formula, case, theory, remark, initial-state Bader charge of N (no core hole) [e], Bader charge of N with the core hole (hole charge included) [e]
"β-Si3N4(0001) (6.0 NH2/nm², 6.0 NH/nm²)", "surface N atom (bonded to H and Si, and to Ga of the adsorbate; accepting an H bond from N, donating an H bond to N; level with the adsorbate-free surface's top heavy atom) beside the adsorbed product of the step N-H* + GaMe3 → N-GaMe2* + CH4, at a coverage of 0.67/nm²", r²SCAN on r²SCAN+rVV10 geometries, the product may have lower forms, -1.77, -1.46